rhombohedral CdGeO3 [R-3c] / PBEsol / effective mass of electrons: 0.18 m_0
orthorhombic ordered Sn0.25Si0.25Ge0.5 [Pmn2_1] / GFN1-xTB (tight binding) / maximum phonon frequency at Γ (simulation cell): 344.8 cm-1 / mixing enthalpy with respect to Pmn21 SnGe3 and Pmn21 SnSi3: -62.72 meV atom⁻¹
tetragonal LaAuZn3 [I4mm] / HSE06 (remark: doubtful: it relaxed to a cell whose proportions differ from the given one's by over 8%) / E_form: -0.47 eV/atom
Li3ClI2 [Imm2], +0.75% biaxial strain in the (001) plane / HSE12s / calculated minimum direct band gap: 5.295 eV